Compound  Space group  Case  Theory  Remark  Surface energy [J m⁻²]
cesium magnesium chloride (Cs2MgCl4)  I4/mmm, No. 139  (100) slab, slab thickness = 12.6 Å  DFT (LDA)  doubtful: it includes the strain energy of another functional's geometry  0.28